First-principles data

Formula	Space group	Method	Remark	Result
Y5LaN6	C2/m	r2SCAN	-	mean bond length between the La site and its 6 nearest neighbours 2.554 Å
ordered Ba₀.₂₅Ca₀.₇₅O	P6₃/mmc	CAM-B3LYP	-	computed E_gap 6.57 eV
ordered Ta₀.₅Nb₀.₅V₂	F4̄3m	HSE06	without LO-TO splitting	ω_max(Γ) 312 cm⁻¹
Al₄FeMn₃	P4/mmm	HSE06	doubtful: it relaxed to a cell whose proportions differ from the given one's by over 8%	cell volume per atom 14.9 Å3/atom